We ran rev-vdW-DF2 on trilayer MoS2–WS2–WS2 stacked AbA–CaC–AcA from the bottom up (stacking written from the bottom layer up, anion sites capitalized, lattice mismatch fully accommodated by strain) (remark: not checked against measurements) and found that its cell parameter a is 3.168 Å, its interlayer binding energy per unit area per interface is 22.65 meV Å⁻², its electrostatic potential of the top vacuum region relative to the bottom one is 98.5 mV and its out-of-plane polarization P_2D (positive upward) is 0.872 pC/m.

When a 4-layer stack of WS2 in AbA CaC AbA BaB stacking (sites lettered from the bottom, anions in capitals) is calculated with r2SCAN+rVV10, the a (fixed at the monolayer value) is 3.173 Å.

When a 3-layer stack of WSe2 in AbA CaC AcA stacking (sites lettered from the bottom, anions in capitals) is calculated with optB86b-vdW (remark: not checked against measurements), the a (fixed at the monolayer value) is 3.297 Å, the interlayer binding energy per unit area per interface is 25.04 meV Å⁻², the electrostatic potential of the top vacuum region relative to the bottom one is 50.7 mV and the out-of-plane polarization P_2D (positive upward) is 0.449 pC/m.

When a 3-layer stack of GaSe in AbbA CaaC AccA stacking (sites labeled bottom to top, uppercase for anions and lowercase for cations) is calculated with optB86b-vdW (remark: not checked against measurements), the a (fixed at the monolayer value) is 3.773 Å, the interlayer binding energy per unit area per interface is 18.63 meV Å⁻², the electrostatic potential of the top vacuum region relative to the bottom one is 22.9 mV and the out-of-plane polarization P_2D (positive upward) is 0.203 pC/m.

When an antiparallel bilayer of MgCl2 on H-MoTe2 sliding from AbA BaC to AbA CbA stacking (stacking written from the bottom layer up, anion sites capitalized, lattice mismatch fully accommodated by strain) is calculated with LDA (remark: not checked against measurements), the cell parameter a is 3.495 Å, the change in the electrostatic potential step (top vacuum minus bottom vacuum) is 14.6 mV, the switchable 2D polarization (half the absolute change in out-of-plane dipole moment per unit area) is 0.065 pC/m, the barrier to interlayer sliding (initial stacking AbA BaC) is 14.04 meV per unit cell, the sliding energy barrier per unit area from AbA BaC stacking is 1.327 meV Å⁻² and the sliding barrier (out of AbA CbA stacking) is 4.59 meV per unit cell.

When a 5-layer stack of BN in Ab Bc Ca Ab Ca stacking (sites labeled bottom to top, uppercase for anions and lowercase for cations) is calculated with optB86b-vdW (remark: not checked against measurements), the a (fixed at the monolayer value) is 2.510 Å, the interlayer binding energy per unit area per interface is 25.52 meV Å⁻², the electrostatic potential of the top vacuum region relative to the bottom one is 291.8 mV and the out-of-plane polarization P_2D (positive upward) is 2.584 pC/m.

When a bilayer of α-In2Se3-type Ga2S3 (fourfold side down) sliding from AbBcA BaAcB to AbBcA CbBaC stacking (sites labeled bottom to top, uppercase for anions and lowercase for cations) is calculated with rev-vdW-DF2 (remark: not checked against measurements), the a (fixed at the monolayer value) is 3.616 Å, the change in the electrostatic potential step (top vacuum minus bottom vacuum) is -41.0 mV and the switchable 2D polarization (half the absolute change in out-of-plane dipole moment per unit area) is 0.182 pC/m.

When an α-In2Se3-type monolayer of In2S3 (at -2% biaxial strain, relaxed from a polar start, fourfold metal below and sixfold above) is calculated with LDA (remark: not checked against measurements; another form is lower than the polar one), the cell parameter a is 3.749 Å, the vertical centre-to-centre distance between the highest and lowest atoms is 6.43 Å, the height of the middle anion above the metals' mean is 0.377 Å, the out-of-plane polarization P_2D (positive upward) is -13.75 pC/m, the electrostatic potential step ΔV (upper minus lower vacuum) is -1.553 V and the mean in-plane 2D stress (positive if tensile) is -2.49 N/m.

When an antiparallel bilayer of MoSe2 sliding from AbA BaB to AbA CbC stacking (sites lettered from the bottom, anions in capitals) is calculated with optB86b-vdW (remark: not checked against measurements), the a (fixed at the monolayer value) is 3.291 Å.

We ran rev-vdW-DF2 on a bilayer of MoSSe (Se-Mo-S from the bottom) on WSe2 sliding from AbA BcB to AbA CaC stacking (stacking written from the bottom layer up, anion sites capitalized, lattice mismatch fully accommodated by strain) (remark: not checked against measurements) and found that its cell parameter a is 3.263 Å, its change in the electrostatic potential step (top vacuum minus bottom vacuum) is 93.1 mV and its switchable 2D polarization (half the absolute change in out-of-plane dipole moment per unit area) is 0.412 pC/m.

When a 4-layer stack of H-MoTe2 in AbA BcB CaC AcA stacking (sites labeled bottom to top, uppercase for anions and lowercase for cations) is calculated with rev-vdW-DF2 (remark: not checked against measurements), the a (fixed at the monolayer value) is 3.523 Å, the interlayer binding energy per unit area per interface is 23.22 meV Å⁻², the electrostatic potential of the top vacuum region relative to the bottom one is -117.5 mV and the out-of-plane polarization P_2D (positive upward) is -1.040 pC/m.

We ran optB86b-vdW on a bilayer of H-MoSTe (S-Mo-Te from the bottom) on MoSe2 sliding from AbA BaB to AbA CbC stacking (stacking written from the bottom layer up, anion sites capitalized, lattice mismatch fully accommodated by strain) (remark: not checked against measurements) and found that its cell parameter a is 3.314 Å, its change in the electrostatic potential step (top vacuum minus bottom vacuum) is -48.9 mV and its switchable 2D polarization (half the absolute change in out-of-plane dipole moment per unit area) is 0.217 pC/m.

We ran r2SCAN+rVV10 on an antiparallel bilayer of CdI2-type CaCl2 on InSe sliding from AbbA BaC to AbbA CbA stacking (stacking written from the bottom layer up, anion sites capitalized, lattice mismatch fully accommodated by strain) (remark: not checked against measurements) and found that its cell parameter a is 4.026 Å, its isotropic in-plane strain imposed on the InSe layer is 0.52 %, its biaxial strain of the CdI2-type CaCl2 layer is -1.2 %, its change in the electrostatic potential step (top vacuum minus bottom vacuum) is 64.7 mV, its switchable 2D polarization (half the absolute change in out-of-plane dipole moment per unit area) is 0.287 pC/m and its interlayer binding energy (in AbbA BaC stacking) is 11.62 meV/Å².

When a 5-layer stack of MoS2 in AbA BaB CbC BaB AbA stacking (sites labeled bottom to top, uppercase for anions and lowercase for cations) is calculated with optB86b-vdW (remark: not checked against measurements), the a (fixed at the monolayer value) is 3.161 Å, the interlayer binding energy per unit area per interface is 25.29 meV Å⁻², the electrostatic potential of the top vacuum region relative to the bottom one is 0.0 mV and the out-of-plane polarization P_2D (positive upward) is 0.000 pC/m.

When a stack of α-In2Se3-type Ga2Se3 (fourfold side down), α-In2Se3-type Ga2Se3 (fourfold side down) and α-In2Se3-type Ga2Se3 (fourfold side up) (bottom to top) in AbBcA BaAcB AcBbA stacking (sites labeled bottom to top, uppercase for anions and lowercase for cations) is calculated with rev-vdW-DF2 (remark: not checked against measurements), the a (fixed at the monolayer value) is 3.808 Å.

When bilayer WSe2 on monolayer MoSe2 with the stacking sequence AbA/CaC/AbA (stacking written from the bottom layer up, anion sites capitalized, lattice mismatch fully accommodated by strain) is calculated with rev-vdW-DF2 (remark: not checked against measurements), the cell parameter a is 3.297 Å, the interlayer binding energy per unit area per interface is 22.43 meV Å⁻², the electrostatic potential of the top vacuum region relative to the bottom one is 41.9 mV and the out-of-plane polarization P_2D (positive upward) is 0.371 pC/m.

When antiparallel bilayer SnS2 sliding from AbC AcB to AbC BaC stacking (ε_biaxial = -2%, registry given bottom first, anions in caps) is calculated with LDA (remark: not checked against measurements), the lattice constant (fixed at the monolayer value under this strain) is 3.547 Å, the change in the electrostatic potential step (top vacuum minus bottom vacuum) is -27.5 mV, the switchable 2D polarization (half the absolute change in out-of-plane dipole moment per unit area) is 0.122 pC/m, the sliding activation barrier Ea is 18.71 meV per unit cell, the area-normalized sliding barrier is 1.717 meV Å⁻² and the theoretical shear strength for interlayer slip is 432 MPa.

We ran r2SCAN+rVV10 on a 3-layer stack of WSi2N4 in AbBcBbA BcCaCcB CbBaBbC stacking (sites labeled bottom to top, uppercase for anions and lowercase for cations) and found that its a (fixed at the monolayer value) is 2.895 Å.

We ran r2SCAN+rVV10 on antiparallel bilayer PtSe2 sliding from AbC AcB to AbC BaC stacking (ε_biaxial = -2%, registry given bottom first, anions in caps) (remark: not checked against measurements) and found that its lattice constant (fixed at the monolayer value under this strain) is 3.613 Å, its change in the electrostatic potential step (top vacuum minus bottom vacuum) is -145.7 mV, its switchable 2D polarization (half the absolute change in out-of-plane dipole moment per unit area) is 0.645 pC/m, its Eb is 19.77 meV Å⁻², its sliding activation barrier Ea is 21.35 meV per unit cell and its area-normalized sliding barrier is 1.888 meV Å⁻².

We ran optB86b-vdW on a parallel bilayer of ZrSe2 on GaSe sliding from AbbA BcA to AbbA CaB stacking (sites lettered from the bottom, anions in capitals, strained to a common lattice) (remark: not checked against measurements) and found that its cell parameter a is 3.768 Å, its change in the electrostatic potential step (top vacuum minus bottom vacuum) is 116.3 mV and its switchable 2D polarization (half the absolute change in out-of-plane dipole moment per unit area) is 0.515 pC/m.

When antiparallel bilayer ZrSe2 sliding from AbC AcB to AbC BaC stacking (layers pressed together at 4 GPa, registry given from bottom to top, anions as capital letters) is calculated with LDA (remark: not checked against measurements), the a (fixed at the monolayer value) is 3.709 Å, the change in the electrostatic potential step (top vacuum minus bottom vacuum) is -265.1 mV, the switchable 2D polarization (half the absolute change in out-of-plane dipole moment per unit area) is 1.173 pC/m, the sliding activation barrier Ea is 34.10 meV per unit cell, the area-normalized sliding barrier is 2.862 meV Å⁻² and the theoretical shear strength for interlayer slip is 670 MPa.

When untwisted (0°) bilayer InSe under in-plane interlayer translation from AbbA BccB to AbbA CaaC (layers pressed together at 8 GPa, registry given from bottom to top, anions as capital letters) is calculated with rev-vdW-DF2 (remark: not checked against measurements), the a (fixed at the monolayer value) is 4.035 Å, the change in the electrostatic potential step (top vacuum minus bottom vacuum) is 11.5 mV, the switchable 2D polarization (half the absolute change in out-of-plane dipole moment per unit area) is 0.051 pC/m, the monolayer C11^2D is 51.9 N/m and the monolayer C12^2D is 13.9 N/m.

When a bilayer of WSSe (S-W-Se from the bottom) on WSSe (Se-W-S from the bottom) sliding from AbA BaB to AbA CbC stacking (sites labeled bottom to top, uppercase for anions and lowercase for cations) is calculated with optB86b-vdW (remark: not checked against measurements), the a (fixed at the monolayer value) is 3.232 Å.

We ran LDA on a bilayer of MoSSe (S-Mo-Se from the bottom) on MoSe2 sliding from AbA BaB to AbA CbC stacking (stacking written from the bottom layer up, anion sites capitalized, lattice mismatch fully accommodated by strain) (remark: not checked against measurements) and found that its cell parameter a is 3.211 Å, its change in the electrostatic potential step (top vacuum minus bottom vacuum) is -23.5 mV, its switchable 2D polarization (half the absolute change in out-of-plane dipole moment per unit area) is 0.104 pC/m, its barrier to interlayer sliding (initial stacking AbA BaB) is 31.17 meV per unit cell, its sliding energy barrier per unit area from AbA BaB stacking is 3.490 meV Å⁻² and its sliding energy barrier from AbA CbC stacking is 5.73 meV per unit cell.

We ran LDA on 2L α-In2Se3 (tetrahedral sides outward, AbBcA/BaCcB → AbBcA/CbAaC sliding) (ε_biaxial = -2%, registry given bottom first, anions in caps) (remark: not checked against measurements; a layer's own planes slip at some shifts, so it may keep its form only by symmetry) and found that its lattice constant (fixed at the monolayer value under this strain) is 3.902 Å, its change in the electrostatic potential step (top vacuum minus bottom vacuum) is -70.3 mV, its switchable 2D polarization (half the absolute change in out-of-plane dipole moment per unit area) is 0.311 pC/m and its theoretical shear strength for interlayer slip is 364 MPa.